According to HSE06 + SOC, holes in K3NO4 in Pnma (remark: The holes are so heavy that they may hop rather than move in bands, which the calculation assumes) has a Seebeck coefficient at 600 K (doping 1e+18 per cm³) of 868 μV/K, a Seebeck coefficient at 600 K (doping 1e+19 per cm³) of 669 μV/K, a Seebeck coefficient at 600 K (doping 1e+20 per cm³) of 471 μV/K and a Seebeck coefficient at 600 K (doping 1e+21 per cm³) of 271 μV/K.